First-principles data

At the r²SCAN level, Sc6YGaN8 (C2) shows a hole mass (harmonic mean over directions) of 0.381 m_e.
According to r2SCAN+D3(BJ), InGaAlTe3 (Cm) (under biaxial strain of +1.6% in the (001) plane) has a volume of 33.5 Å³ per atom.
At the HSE06 level, calcium dicarbide-III (remark: doubtful) shows a hole mass (harmonic mean over directions) of 2.568 m_e.
At the PBEsol level, K2LiGaF6 (Fm-3m) shows a calculated band gap of 6.45 eV.
According to r²SCAN, NbAlN (P4/nmm) (remark: doubtful: the cell is unstable against strain in DFT) has an elastic constant C44 of 134.1 GPa, a Poisson's ratio (Hill average) of 0.265, a longitudinal speed of sound in a polycrystal of 7.423 km/s, a transverse speed of sound in a polycrystal of 4.199 km/s and an elastic Debye temperature of 603.5 K.
At the MACE-MPA-0 (machine-learned potential) level, SrPdAs2O6 (R3m) shows a bulk modulus of 55 GPa.
According to r²SCAN, hcp aluminium (shear strain of +3.6% between the [0001] and [11-20] directions) has a density of states within about 0.2 eV of the Fermi level of 0.387 states/eV per atom and a mean Fermi velocity of 14.90 10⁵ m/s.
At the PBEsol level, Al5S6 (C2/m) shows a density of states within about 0.4 eV of the Fermi level of 0.245 states/eV per atom.
According to r²SCAN, ordered SnS0.2Te0.8 (Imm2) (under biaxial strain of +1.5% in the (100) plane) has an energy relative to the unstrained cell of 2.807 meV/atom and a mean in-plane stress, positive in tension of 0.935 GPa.
At the MACE-MPA-0 (machine-learned potential) level, V2Nb2Ge3 (R-3m) (remark: without LO-TO splitting) shows a highest zone-center phonon of 252 cm⁻¹.
At the HSE06+D3 level, orthorhombic silicon(IV) sulfide (-4.5% (010) biaxial strain, out-of-plane dimension fixed) shows a calculated smallest direct gap of 4.391 eV, a median energy of the optical transitions of 8.825 eV, an energy relative to the unstrained cell of 24.91 meV/atom and a mean in-plane stress, positive in tension of -3.537 GPa.
According to PBEsol, V3Nb3Ge2Si (P-62m) (at 5 GPa) has a magnetic moment of 0.22 μB per atom.